rhombohedral HfTeH2 (#166); r²SCAN+rVV10 (remark: doubtful: the gap is so narrow that the bands may be inverted); hole effective mass (harmonic mean over directions) 0.287 m_0
MgGaInSe2Te2 (C2); r²SCAN+rVV10 (remark: doubtful); hole effective mass (harmonic mean over directions) 0.289 m_0
trigonal RbCdInCl6 (#149); GGA-PBEsol (remark: doubtful); hole effective mass (harmonic mean over directions) 5.948 m_0
cubic CsRbNaAlH6 (#216); LAK; hole effective mass (harmonic mean over directions) 1.235 m_0; Rb2NaAlH6–Cs2NaAlH6 mixing energy (Fm-3m endmembers as reference) 6.383 meV per atom
tetragonal LiSrAs (#129); LDA; hole effective mass (harmonic mean over directions) 0.248 m_0; G_VRH 33.71 GPa; aggregate Young's modulus Y (VRH) 81.93 GPa; stiffness matrix element C11 102.6 GPa; stiffness matrix element C12 18.24 GPa
monoclinic Au2AsPSe8 (#5); AM05 (remark: doubtful: the gap is so narrow that the bands may be inverted); hole effective mass (harmonic mean over directions) 0.554 m_0
rhombohedral Na2PbSe2O8 (#166); rVV10; hole effective mass (harmonic mean over directions) 2.068 m_0
orthorhombic Cs2ZnSn (#63); r²SCAN; hole effective mass (harmonic mean over directions) 0.851 m_0; maximum zone-centre vibrational frequency of the computational cell 234.3 cm⁻¹
trigonal Zn4S3Te (#156); GGA-PBEsol (remark: doubtful: the gap is so narrow that the bands may be inverted); hole effective mass (harmonic mean over directions) 0.241 m_0
monoclinic Na6Ga2As3P (#8); r²SCAN+D4 (remark: doubtful); hole effective mass (harmonic mean over directions) 0.909 m_0
MgCd2ZnS4 (Pm); GGA-PBEsol; hole effective mass (harmonic mean over directions) 0.459 m_0; G_VRH 20.00 GPa; aggregate Young's modulus Y (VRH) 54.27 GPa; isotropic Poisson ratio (VRH) 0.357; longitudinal sound velocity vl (polycrystalline) 4.713 km/s
BeAuVO4 (I-4); r²SCAN-L (remark: doubtful); hole effective mass (harmonic mean over directions) 2.326 m_0
MgHfIrGa (F-43m); GGA-PBEsol; hole effective mass (harmonic mean over directions) 0.537 m_0; G_VRH 53.08 GPa; aggregate Young's modulus Y (VRH) 143.2 GPa; stiffness matrix element C11 180.4 GPa; stiffness matrix element C12 146.7 GPa
TlGa3Al2N6 (P3m1); HLE17; hole effective mass (harmonic mean over directions) 0.584 m_0
monoclinic BaAg2SiS3Se (#8); BLYP; hole effective mass (harmonic mean over directions) 0.646 m_0
monoclinic YLuGe2O7 (#5); r²SCAN; hole effective mass (harmonic mean over directions) 2.228 m_0
rhombohedral Cd2Mn3SSe4 (#160); r²SCAN+rVV10 (remark: not the ground state); hole effective mass (harmonic mean over directions) 0.285 m_0; largest local spin magnetic moment μ_spin 4.533 Bohr magnetons
tetragonal Na2AlGaSe4 (#121); r²SCAN (remark: doubtful); hole effective mass (harmonic mean over directions) 0.655 m_0
CaSc2ZrO6 (R-3); r²SCAN; hole effective mass (harmonic mean over directions) 2.897 m_0; G_VRH 75.96 GPa; aggregate Young's modulus Y (VRH) 193.4 GPa; stiffness matrix element C11 268.8 GPa; stiffness matrix element C12 105.1 GPa
hexagonal MgBe3Se4 (#186); r²SCAN; hole effective mass (harmonic mean over directions) 0.537 m_0; maximum zone-centre vibrational frequency of the computational cell 527.2 cm⁻¹; MgSe–BeSe mixing energy (P63mc endmembers as reference) 52.95 meV per atom
monoclinic MgHgO2 (#15); GGA-PBEsol; hole effective mass (harmonic mean over directions) 1.058 m_0; G_VRH 40.09 GPa; aggregate Young's modulus Y (VRH) 106.2 GPa; isotropic Poisson ratio (VRH) 0.325; longitudinal sound velocity vl (polycrystalline) 4.348 km/s
orthorhombic Zn2Cd2SeTe3 (#38); TASK; hole effective mass (harmonic mean over directions) 0.284 m_0
Hf4Au4In3Ga (P-43m); GGA-PBEsol; hole effective mass (harmonic mean over directions) 0.544 m_0; G_VRH 57.71 GPa; aggregate Young's modulus Y (VRH) 150.6 GPa; maximum zone-centre vibrational frequency of the computational cell 185.3 cm⁻¹; HfAuIn–HfAuGa mixing energy (F-43m endmembers as reference) 7.641 meV per atom; isotropic Poisson ratio (VRH) 0.305
rhombohedral ScSb3Se2Te4 (#160); rVV10 (remark: doubtful: the gap is so narrow that the bands may be inverted); hole effective mass (harmonic mean over directions) 0.229 m_0